Formula & Space group & Method & Bulk modulus B0 [GPa] \\
\hline
TiBeAs & I4/mmm, #139 & r²SCAN & 133 \\